Relaxed structures from a DFT study of the aqueous equilibrium [Mo(H2O)6]³⁺ + C6H5O7³⁻ ⇌ [Mo(C6H5O7)(H2O)3] + 3 H2O; ligand, in any protonation state: citrate

They can include metastable forms and fragments. Learned potentials proposed many of the starting structures.

A dissolved species (6 C, 11 H, 1 Mo and 10 O atoms, quartet), relaxed in B3LYP-D4 in a continuum of water:
28
pbc="F F F"
Mo -0.878 0.386 -1.163
O 0.687 0.406 0.124
C 0.424 -0.458 1.224
C -0.506 0.24 2.235
C -1.837 0.795 1.726
O -2.045 0.928 0.454
O -2.683 1.145 2.561
C 1.757 -0.814 1.906
C 2.816 -1.364 0.968
O 3.656 -2.181 1.315
O 2.814 -0.875 -0.265
C -0.279 -1.738 0.683
O -0.904 -1.562 -0.441
O -0.249 -2.806 1.294
H -0.722 -0.431 3.079
H 0.041 1.103 2.649
H 2.175 0.11 2.339
H 1.604 -1.526 2.725
O -0.792 2.48 -1.828
O 0.366 -0.215 -2.868
O -2.651 0.184 -2.482
H 2.015 -0.243 -0.344
H -0.06 2.732 -2.417
H -0.817 3.154 -1.128
H 0.424 0.385 -3.631
H 1.279 -0.474 -2.656
H -2.552 -0.367 -3.277
H -3.081 1.005 -2.779

A dissolved species (6 C, 11 H, 1 Mo and 10 O atoms, quartet), relaxed in B3LYP-D4 in a continuum of water:
28
pbc="F F F"
Mo -1.366 0.624 -0.141
O 0.567 0.387 0.421
C 1.011 -0.926 0.097
C 0.51 -1.928 1.153
C -0.991 -1.982 1.443
O -1.77 -1.032 1.028
O -1.425 -2.93 2.112
C 2.55 -0.936 0.061
C 3.165 0.133 -0.824
O 4.219 -0.023 -1.423
O 2.512 1.285 -0.887
C 0.425 -1.311 -1.294
O -0.659 -0.669 -1.606
O 0.949 -2.165 -2.009
H 0.992 -1.67 2.112
H 0.84 -2.947 0.9
H 2.932 -1.916 -0.246
H 2.914 -0.739 1.084
O -2.017 1.96 1.478
O -0.927 2.36 -1.41
O -3.459 0.717 -0.873
H 1.649 1.179 -0.347
H -1.805 1.679 2.384
H -1.758 2.895 1.418
H 0.015 2.516 -1.597
H -1.295 3.221 -1.144
H -3.634 1.255 -1.664
H -4.142 0.965 -0.226

A dissolved species (6 C, 11 H, 1 Mo and 10 O atoms, quartet), relaxed in B3LYP-D4 in a continuum of water:
28
pbc="F F F"
Mo -1.345 0.637 -0.098
O 0.584 0.355 0.458
C 1.018 -0.944 0.071
C 0.501 -1.996 1.07
C -1.004 -2.06 1.337
O -1.771 -1.08 0.975
O -1.451 -3.046 1.939
C 2.556 -0.968 0.043
C 3.187 0.135 -0.788
O 4.242 -0.003 -1.388
O 2.546 1.296 -0.798
C 0.435 -1.251 -1.341
O -0.645 -0.587 -1.623
O 0.957 -2.069 -2.099
H 0.972 -1.786 2.045
H 0.832 -3.001 0.77
H 2.93 -1.936 -0.309
H 2.916 -0.824 1.075
O -1.955 1.905 1.59
O -0.907 2.421 -1.3
O -3.438 0.785 -0.805
H 1.68 1.175 -0.268
H -1.261 2.426 2.028
H -2.703 2.511 1.451
H -0.99 3.284 -0.858
H -0.038 2.427 -1.738
H -3.706 1.593 -1.276
H -4.143 0.6 -0.162

A dissolved species (6 C, 11 H, 1 Mo and 10 O atoms, quartet), relaxed in B3LYP-D4 in a continuum of water:
28
pbc="F F F"
Mo -1.543 0.234 0.295
O 0.354 -0.443 0.462
C 1.023 -0.357 -0.789
C 1.482 1.094 -1.05
C 0.437 2.208 -0.976
O -0.726 1.978 -0.452
O 0.747 3.332 -1.395
C 2.231 -1.314 -0.776
C 3.131 -1.189 0.441
O 4.334 -1.404 0.397
O 2.541 -0.886 1.588
C 0.025 -0.78 -1.899
O -1.223 -0.633 -1.57
O 0.404 -1.191 -2.997
H 2.246 1.355 -0.299
H 1.975 1.165 -2.031
H 1.859 -2.352 -0.767
H 2.844 -1.189 -1.677
O -1.756 1.158 2.278
O -3.605 0.945 -0.114
O -2.423 -1.62 1.073
H 1.558 -0.693 1.39
H -1.24 1.97 2.421
H -1.588 0.594 3.052
H -4.305 0.274 -0.181
H -3.958 1.642 0.464
H -1.801 -2.339 1.276
H -3.024 -1.558 1.834

A dissolved species with 12 outer waters (6 C, 35 H, 1 Mo and 22 O atoms, quartet), relaxed in B3LYP-D4 in a continuum of water:
64
pbc="F F F"
Mo -1.214 -0.004 0.253
O 0.745 -0.06 0.878
C 1.24 -1.393 0.821
C 0.752 -2.202 2.038
C -0.755 -2.293 2.264
O -1.555 -1.489 1.658
O -1.183 -3.14 3.071
C 2.779 -1.347 0.803
C 3.362 -0.449 -0.269
O 4.468 -0.63 -0.765
O 2.632 0.593 -0.627
C 0.705 -2.052 -0.485
O -0.381 -1.522 -0.943
O 1.287 -3.003 -1.015
H 1.17 -1.727 2.942
H 1.154 -3.225 2.002
H 3.21 -2.349 0.7
H 3.12 -0.934 1.768
O -1.867 1.515 1.637
O -0.854 1.62 -1.156
O -3.238 -0.256 -0.5
H 1.76 0.562 -0.087
H -1.488 2.404 1.442
H -2.847 1.607 1.833
H -0.562 2.42 -0.644
H -0.154 1.463 -1.87
H -3.579 0.551 -0.966
H -3.905 -0.547 0.177
O -3.945 -2.986 3.106
H -2.955 -3.033 3.127
H -4.213 -2.869 4.03
O 1.042 1.298 -2.929
H 0.932 0.52 -3.54
H 1.785 1.054 -2.347
O -4.895 -1.033 1.475
H -4.54 -1.74 2.079
H -5.8 -1.301 1.252
O -1.443 -2.061 -3.411
H -2.233 -1.503 -3.473
H -1.107 -1.919 -2.495
O 0.81 -0.87 -4.543
H 1.54 -1.408 -4.157
H -0.015 -1.306 -4.226
O 1.648 2.222 2.154
H 2.591 2.317 1.886
H 1.38 1.328 1.843
O -0.228 3.473 0.693
H -0.18 4.44 0.686
H 0.551 3.142 1.221
O 4.344 2.486 1.53
H 4.784 3.256 1.919
H 4.769 2.36 0.648
O -4.437 1.568 2.238
H -4.697 0.644 2.003
H -4.972 2.135 1.661
O -3.544 2.019 -1.903
H -2.574 2.077 -1.764
H -3.911 2.788 -1.44
O 5.584 1.961 -0.907
H 5.212 2.473 -1.641
H 5.245 1.049 -1.042
O 2.826 -2.334 -3.276
H 3.514 -1.741 -2.934
H 2.33 -2.617 -2.48

A dissolved species with 12 outer waters (6 C, 35 H, 1 Mo and 22 O atoms, quartet), relaxed in B3LYP-D4 in a continuum of water:
64
pbc="F F F"
Mo -0.93 -0.073 -0.559
O 0.928 -0.204 0.327
C 1.416 -1.541 0.224
C 0.768 -2.443 1.295
C -0.747 -2.387 1.453
O -1.456 -1.59 0.743
O -1.283 -3.121 2.312
C 2.941 -1.524 0.432
C 3.674 -0.571 -0.489
O 4.798 -0.8 -0.924
O 3.052 0.555 -0.788
C 1.066 -2.058 -1.2
O 0.01 -1.53 -1.721
O 1.771 -2.893 -1.779
H 1.186 -2.166 2.276
H 1.049 -3.494 1.127
H 3.369 -2.526 0.324
H 3.138 -1.181 1.462
O -1.702 1.521 0.732
O -0.399 1.559 -1.9
O -2.902 -0.285 -1.46
H 2.12 0.514 -0.369
H -1.116 2.32 0.62
H -2.626 1.837 0.514
H -0.074 2.334 -1.376
H 0.276 1.357 -2.622
H -3.162 0.52 -1.968
H -3.595 -0.407 -0.744
O 1.286 1.064 -3.84
H 2.04 1.671 -3.799
H 1.691 0.157 -3.905
O 5.101 -0.537 -3.683
H 5.089 -0.499 -2.702
H 5.199 0.385 -3.967
O 2.482 -1.358 -4.131
H 3.428 -1.114 -3.991
H 2.267 -1.977 -3.406
O 2.066 3.092 1.777
H 1.738 2.274 2.239
H 2.895 2.823 1.353
O -3.082 2.199 -2.544
H -3.32 2.472 -3.442
H -2.101 2.172 -2.51
O 1.116 0.779 2.84
H 1.035 0.369 1.942
H 0.195 0.802 3.172
O -4.12 2.37 0.024
H -3.913 2.477 -0.932
H -4.371 3.249 0.346
O 0.061 3.411 0.027
H 0.849 3.354 0.636
H -0.169 4.349 -0.04
O -4.664 -0.391 0.54
H -4.66 0.584 0.609
H -4.262 -0.722 1.38
O -1.701 0.734 3.369
H -2.021 1.451 3.938
H -1.759 1.085 2.449
O -3.555 -1.343 2.942
H -2.952 -0.603 3.182
H -2.936 -2.063 2.707
O 0.219 -4.877 3.808
H -0.324 -4.246 3.276
H -0.417 -5.317 4.392
